First-principles data

AlInO3 (aluminum indium oxide) (space group R-3, no. 148); DFT (PBEsol); elastic Debye temperature 592.4 K
Mg3FeTe4 (magnesium iron telluride) (space group P-4m2, no. 115); PET-OMat-S (machine-learned potential); elastic Debye temperature 189.8 K
Ge3Sn3N8 (space group P-6, no. 174); DFT (PBE); elastic Debye temperature 414.6 K
In3GaAs3Sb (space group Amm2, no. 38); MACE-MPA-0 (machine-learned potential); elastic Debye temperature 209.4 K
Sr6GaN5 (strontium gallium nitride) (space group P6_3/mcm, no. 193); DFT (PBE); elastic Debye temperature 303.6 K
InGa2N3 (indium gallium nitride) (space group I-4m2, no. 119); DFT (PBE); elastic Debye temperature 500.7 K
Cu4InGa3O8 (copper indium gallium oxide) (space group C2/m, no. 12); DFT-LDA; elastic Debye temperature 442.9 K
Ru-Co-Al compound RuCoAl2 (space group P4/mmm, no. 123); DFT (PBEsol); elastic Debye temperature 579.0 K
InGa3AlP5 (space group R3m); PET-OMat-S (machine-learned potential); elastic Debye temperature 398.2 K
TiYAl2O6 (titanium yttrium aluminum oxide) (space group Imm2, no. 44); DFT (PBE); elastic Debye temperature 605.1 K
In6PAs3Sb2 (space group Pmm2, no. 25); DFT-LDA (remark: doubtful); elastic Debye temperature 148.4 K
CsMnSb (cesium manganese antimonide) (space group P4/nmm, no. 129); DFT (PBEsol); elastic Debye temperature 159.3 K
RbBiTe2 (rubidium bismuth telluride) (space group P6_3/mmc, no. 194); DFT (PBEsol); elastic Debye temperature 153.5 K
GaAl2BSb4 (space group Pmm2); MACE-MPA-0 (machine-learned potential); elastic Debye temperature 247.6 K
CdZnS2 (cadmium zinc sulfide) (space group P3m1, no. 156); PBEsol+D3; elastic Debye temperature 269.8 K
L12-ordered NiPd3; rev-vdW-DF2; elastic Debye temperature 324.2 K
cobalt (space group Fm-3m, no. 225); DFT (PBEsol); elastic Debye temperature 523.7 K; vs expt.: Debye temperature 410 K (cubic)
Na2HCl (space group R-3m, no. 166); DFT (PBEsol); elastic Debye temperature 343.1 K
monoclinic Y2O3 (space group C2/m); MACE-MPA-0 (machine-learned potential); elastic Debye temperature 470.8 K; vs expt.: Y2O3 (bixbyite, Ia-3): Debye temperature 460 K
awaruite (Ni3Fe); DFT (PBEsol); elastic Debye temperature 519.5 K; vs expt.: Ni3Fe (phase not stated): Debye temperature 400 K (calorimetric, approximate value, specific heat)
Ge3C (space group Pmn2_1, no. 31); PET-OMAD-S (machine-learned potential); elastic Debye temperature 415.0 K
Hf2N2Se (space group P-3m1, no. 164), in the Hf2N2S lattice; r2SCAN meta-GGA; elastic Debye temperature 425.4 K
InNa3O2 (indium sodium oxide) (space group Pmmm, no. 47); SevenNet-0 (machine-learned potential); elastic Debye temperature 302.5 K
Al3PAs2 (space group I-4m2, no. 119); r2SCAN+rVV10; elastic Debye temperature 445.0 K